Calculated properties

Task: estimate the HSE06+D3 result for C10H8N2S2 (space group P21/c) (at 1 GPa).
Answer: mean electron mass 1.39 m_e

Q: What does mTASK give for AgC2N3 (space group Pnma) (+2.4% biaxial strain in the (100) plane) (remark: doubtful)?
A: The mean electron mass is 0.81 m_e.

Q: What does DFT-LDA give for monoclinic BiScSe3 (space group #11)?
A: The mean electron mass is 0.47 m_e.

Task: estimate the rev-vdW-DF2 result for Na2PtF6 (space group P-3m1) (remark: doubtful).
Answer: mean electron mass 1.74 m_e

Q: What does hybrid DFT (HSE06) give for LuBiC3N6 (space group R3) (-2% biaxial strain in the (0001) plane)?
A: The mean electron mass is 1.04 m_e.

Q: What does DFT (PBEsol) give for monoclinic Cu2SiS3 (P = 5 GPa) (remark: doubtful)?
A: The mean electron mass is 0.24 m_e.

Task: estimate the DFT-LDA result for In3Ga4AlN8 (space group Pm).
Answer: mean electron mass 0.12 m_e

Q: What does DFT (PBEsol) give for monoclinic AlY4LaO9 (space group #8)?
A: The mean electron mass is 0.77 m_e.

Q: What does DFT (PBEsol) give for tetragonal CuNa2Cl3 (space group #139)?
A: The mean electron mass is 0.36 m_e.

Q: What does r²SCAN+D3(BJ) give for RbHgCO3F (space group P-6m2) (on the lattice of RbCdCO3F)?
A: The mean electron mass is 0.30 m_e.

Task: estimate the DFT (r2SCAN) result for Pb2MgSTeSe (space group Cm) (remark: doubtful).
Answer: mean electron mass 0.29 m_e

Task: estimate the mBJ result for rhombohedral BiLi7O6 (space group #146).
Answer: mean electron mass 1.19 m_e

Task: estimate the PBEsol+U result for BaZrSn2O6 (space group P4mm).
Answer: mean electron mass 0.54 m_e

Q: What does r²SCAN+rVV10 give for C3H5N3O8 (space group Cmc21) (-0.5% biaxial strain in the (001) plane) (remark: doubtful)?
A: The mean electron mass is 6.42 m_e.

Task: estimate the r²SCAN+SOC result for rhombohedral potassium lanthanum sulfide (KLaS2) (space group #166).
Answer: mean electron mass 0.66 m_e

Task: estimate the r²SCAN+D4 result for C4H6N4O3S2 (space group P-1) (-1.5% biaxial strain in the (100) plane, other dimensions held) (remark: doubtful).
Answer: mean electron mass 3.08 m_e

Task: estimate the HSE06+D3(BJ) result for monoclinic C2H6Mg (space group #14).
Answer: mean electron mass 0.44 m_e

Q: What does r²SCAN+D3(BJ) give for trigonal Pt2SnS3Se3 (space group #156) ((0001) in-plane biaxial strain of -0.8%)?
A: The mean electron mass is 0.50 m_e.

Q: What does DFT-LDA give for MgGeO2 (space group I4mm)?
A: The mean electron mass is 0.64 m_e.

Task: estimate the DFT (r2SCAN) result for rhombohedral BiInCs2I6 (space group #146) (under +1.5% shear between [1-100] and [0001]) (remark: doubtful: the cells may differ in a second way, such as a distortion that only some of them made, so their differences needn't come from the stated change).
Answer: mean electron mass 0.11 m_e

Task: estimate the HSEsol result for triclinic C8H6N2O2S4 (space group #2) (P = 6 GPa).
Answer: mean electron mass 0.49 m_e

Q: What does mTASK give for tetragonal germanium disulfide (GeS2) (space group #137) (P = 3 GPa)?
A: The mean electron mass is 0.28 m_e.

Task: estimate the rev-vdW-DF2 result for tetragonal ordered Mg1.5Zn0.5SnO3 (space group #99).
Answer: mean electron mass 0.37 m_e

Q: What does DFT-LDA give for monoclinic ordered Mg0.4Cd0.4Zn0.2Te (space group #8)?
A: The mean electron mass is 0.11 m_e.